Computed values

rev-vdW-DF2 on r2SCAN+rVV10 geometries run on organosilicate glass (SiCOH) with CH3/Si = 1 (Si22C22O33H66 model), one Ar atom (remark: not checked against measurements; the glass is a bond-switching model; in some cells the top is approximate, as no saddle converged, or the gas only turns or shifts at the saddle, or one of the path's saddles is unconfirmed, so the barrier may be too low) finished: activation energy for permeation, from the gas phase to the top of the easiest path through the glass (median of 5 cells) = 0.34 eV, median diffusion activation energy ED (5 cells, maximum along the most favourable pathway through the glass, measured from the most stable site) = 0.52 eV
PBEsol on HSE06 geometries run on 4H-silicon carbide in No. 186, Fe-for-Si substitution, 4H polytype, charge +1, spin 3/2, on the hexagonal site of Si, about C3v symmetry, nucleus: Si with 4 C at 1.87 to 1.91 Å, 3.09 Å from the atom with the most spin, mean of 6 alike (remark: the ground state is unsure; not a gapped ground state in this method) finished: spin density integrated over the atom's Voronoi cell = 0.015 electrons
CCSD(T)//PBE0-D3(BJ) run on the gas-phase reaction Ti(iPr)4 → Ti(iPr)3 + iPr finished: BDE_298 = 253.2 kJ mol⁻¹
r²SCAN run on InGaZnO4 in the amorphous phase, O atom (bonded to 2 Ga and 2 Zn; 3.40 Å from the defect) at interstitial H (charge -1; as a hydroxyl; nearest metals Zn at 2.4 Å, Ga at 2.6 Å, In at 2.6 Å, In at 2.9 Å and Zn at 3.2 Å) (remark: not checked against measurements; a learned potential made the glass; it may ionize in a larger cell; metals trap two of the electrons, and in HSE06 such forms are almost never as stable as charge +1; includes a lasting rearrangement of the glass; without the cell's charged background, about 0.2 eV higher per unit of positive charge; with the core hole its sign may differ) finished: O 1s XPS binding energy shift (initial-state approximation) referenced to the mean of all O sites in the defect-free film = 0.67 eV, initial-state O 1s core-level binding energy shift relative to the same atom in the defect-free structure = 0.06 eV
HSE06 on r2SCAN geometries run on amorphous In-Ga-Zn oxide (In:Ga:Zn = 2:1:3), O atom (bonded to 1 In and 2 Zn at 1.85 to 2.15 Å), defect-free, quenched sample 1 (remark: such values missed their lab check; a learned potential made the glass) finished: NQCC C_Q for ¹⁷O = -3.20 MHz
r2SCAN+rVV10 run on NMe2Pr adsorbed on bare Cu(111), coverage 1.14 per nm², intact finished: net QTAIM charge of the adsorbate = 0.02 e, ΔWF on adsorption = -1.34 eV
rev-vdW-DF2 run on WS2 bilayer in the fully eclipsed AA configuration (AbA AbA), under a vertical pressure of 8 GPa, sites lettered from the bottom, anions in capitals (remark: not checked against measurements; sensitive to the choice of valence shells) finished: enthalpy relative to AbA BcB stacking = 315.37 meV per unit cell, distance from the top atomic plane of the lower layer to the bottom atomic plane of the upper layer = 3.128 Å
LAK on r2SCAN geometries run on amorphous indium-gallium oxide (1:5 In:Ga), O atom (bonded to 3 Ga; 3.36 Å from the defect) at an O vacancy (charge 0; the missing O was bonded to 3 Ga; nearest metals Ga at 1.4 Å, Ga at 1.5 Å, Ga at 2.3 Å, Ga at 2.7 Å and Ga at 3.4 Å) (remark: such values missed their lab check; a learned potential made the glass; includes a lasting rearrangement of the glass; the sign means little, as η is near 1) finished: NQCC C_Q for ¹⁷O = 4.99 MHz
r²SCAN run on asymmetric 44.4° grain boundary (1 -11 5)/(-1 -1 1) (Σ21) in L12 Al3Sc (remark: not checked against measurements) finished: grain boundary energy per unit area = 1.07 J m⁻²
rev-vdW-DF2//r2SCAN+rVV10 run on amorphous Al2O3 with 7.2 OH per nm², inhibitor layer of hexamethyldisilazane (bound by SiMe3(NHSiMe3) + H* → SiC3H9* + SiC3H11N), 1.11 nm² cell (remark: r2SCAN+rVV10 missed its lab check on layers' densities and losses; one patch of a glass that a learned potential made; the slab has a lower form; this layer may not form) finished: differential reaction energy per molecule between coverages of 0 and 0.9 nm⁻² = -0.84 eV, differential reaction energy per molecule between coverages of 0.9 and 1.8 nm⁻² = -0.84 eV, differential reaction energy per molecule between coverages of 1.8 and 2.7 nm⁻² = -0.68 eV, differential reaction energy per molecule between coverages of 2.7 and 3.6 nm⁻² = 0.00 eV
PBEsol ΔSCF on r2SCAN+rVV10 geometries run on (2×1)-reconstructed Si0.5Ge0.5(100) with each dimer atom capped by a single H, C atom (in C5H11O2; bonded to 4 C) of reacted tBuCOOH (turned into C5H11O2 (with H from the slab, on Si)), coverage 0.82 per nm² (remark: one random arrangement of the alloy; other products may be lower) finished: BE(C 1s) relative to E_vac of the surface prior to adsorption (single-line experimental calibration) = 290.02 eV
r2SCAN-D4//ωB97X-D3(BJ) run on gas-phase dissociative electron attachment e⁻ + Sn(SMe)4 → Sn(SMe)3⁻ + SMe (remark: not checked against measurements) finished: thermodynamic threshold energy at 0 K = -0.17 eV
r²SCAN run on amorphous InGaZnO_x (In/Ga/Zn molar ratio 5/1/3), O atom (bonded to 2 In and 2 Zn; 2.91 Å from the defect) at an O vacancy holding one H (charge +1; as H on metal; the missing O was bonded to 3 In and 1 Zn; nearest metals In at 2.0 Å, In at 2.4 Å, In at 2.5 Å, Zn at 2.9 Å and In at 3.4 Å) (remark: not checked against measurements; a learned potential made the glass; the structure isn't a minimum in HSE06; without the cell's charged background, about 0.2 eV higher per unit of positive charge; with the core hole its sign may differ) finished: O 1s XPS binding energy shift (initial-state approximation) referenced to the mean of all O sites in the defect-free film = 0.00 eV, initial-state O 1s core-level binding energy shift relative to the same atom in the defect-free structure = -0.07 eV
r2SCAN on HSE06 geometries run on monoclinic zirconium oxide in No. 14, complex of an O-site vacancy and a N-for-O substitution, charge 0, spin 1/2, on the O site with 4 Zr at a mean 2.21 Å and the O site with 3 Zr at a mean 2.09 Å, about C1 symmetry, nucleus: Zr with 6 O at 2.04 to 2.27 Å, with the most spin (remark: not checked against measurements) finished: ⁹¹Zr quadrupole coupling constant CQ = -53.4 MHz
LAK on r2SCAN geometries run on amorphous InGaZnO_x (In/Ga/Zn molar ratio 2/1/1), O atom (bonded to 1 In, 1 Ga and 1 Zn; 3.61 Å from the defect) at an O vacancy holding one H (charge +1; as H on metal; the missing O was bonded to 2 In and 2 Zn; nearest metals Zn at 1.8 Å, Zn at 2.0 Å, In at 2.3 Å, In at 2.6 Å and Ga at 3.4 Å) (remark: such values missed their lab check; a learned potential made the glass) finished: NQCC C_Q for ¹⁷O = 4.92 MHz
RPBE//rev-vdW-DF2 run on CH3C* → CH2C* + H* on Si-terminated TiSi(210) (b < c < a) finished: activation energy (Ea) relative to the adsorbed reactant state = 0.65 eV
ωB97M-V//ωB97X-D3(BJ) run on cleavage of the PHCl–Cl bond in gas-phase PHCl2 (remark: not checked against measurements) finished: bond strength (BDE, 0 K) = 3.38 eV
HISS run on oxygen vacancy near the HfO2/Si(001) interface, 3.8 Å into the amorphous HfO2 from interface 1, the upper (001) face of Si against HfO2, at a site bonded to 4 Hf (remark: one site in one model; one charge is only metastable; not converged with the cell's size; a lower structure may be missing; the same calculation in HSE06 missed its lab check) finished: +2/+1 trap level above the silicon valence band edge = 2.29 eV, +2/0 trap level above the silicon valence band edge = 2.20 eV
RPBE on rescaled r2SCAN geometries run on NiSi in Pnma, free-standing 0.67 nm thick (010) film, 4 atomic layers, with 3.5 H atoms/nm² adsorbed in an ordered layer on the top face, 300 K, current along [100] (remark: not checked against measurements) finished: width-normalized ballistic conductance at ΔEF = -0.2 eV = 3.60 G₀/nm, width-normalized ballistic conductance at ΔEF = -0.1 eV = 3.85 G₀/nm, width-normalized ballistic conductance at ΔEF = +0.1 eV = 4.23 G₀/nm, width-normalized ballistic conductance at ΔEF = +0.2 eV = 4.94 G₀/nm
HISS run on H_i near the HfO2/SiO2/Si0.75Ge0.25(001) interface (Si0.75Ge0.25 strained to Si), 0.7 Å into the amorphous SiO2 from interface 4, the lower (001) face of Si0.75Ge0.25 against SiO2, bonded to 1 O at charge +1, bonded to 1 Si at charge -1, Fermi level at the VBM of Si0.75Ge0.25, against H2 molecules (remark: one site in one model; not converged with the cell's size; its depth differs with its charge; not checked against measurements) finished: formation energy of the -1 charge state = 0.63 eV
ωB97M-V//ωB97X-D3(BJ) run on cleavage of the ReOCl–Cl bond in gas-phase ReOCl2 (remark: not checked against measurements) finished: bond strength (BDE, 0 K) = 4.30 eV
rev-vdW-DF2//r2SCAN+rVV10 run on clean Si0.75Ge0.25(001)-2×1, strained to the lattice of Si (−1.0%), reaction GeH4(g) → GeH3* + H* (dissociative adsorption; GeH3 goes to the Ge atom and H to the Si atom) at the two atoms of one dimer (bare Si and bare Ge), 2.36 nm² cell (remark: not checked against measurements; one random arrangement of the alloy; other bonds change too; the product isn't quite the equation's) finished: reaction energy from separated reactants to product = -1.80 eV
PBEsol run on Ru at the Σ5 (310)/[001] symmetric tilt GB in body-centred cubic Mo, one solute atom per 0.78 nm² (remark: only its sign in r2SCAN was checked against measurements) finished: change in Griffith work of interfacial separation per solute atom (Rice-Wang, negative if embrittling), solute at the energetically preferred site on either fracture surface = -0.14 eV
r2SCAN+rVV10 run on polar orthorhombic (Pca21) Hf0.5Zr0.5O2 with Si on 3.12% of the cation sites and uncompensated vacancies on 1.56% of the O sites, stress-free, one quasi-random Zr16Hf15SiO63 cell finished: Bader charge of Si (average) = 1.86 e, Bader charge of Hf (average) = 2.73 e, Bader charge of Zr (average) = 2.69 e, Bader charge of O (average) = -1.36 e